Simulation summary

bare Pt(111) surface, surface Pt atom (bonded to H and 9 Pt, and to Si of the adsorbate; 0.1 Å above the adsorbate-free surface's top heavy atom) beside reacted SiH3(NiPr2) (split into C6H14NSi (on Pt) and 3 × H (on Pt)), at a coverage of 0.94/nm² by r2SCAN on r2SCAN+rVV10 geometries (remark: other products may be lower) → ground-state Bader charge of Pt -0.39 e, final-state partial charge on Pt from Bader analysis, including the charge of the core hole -0.24 e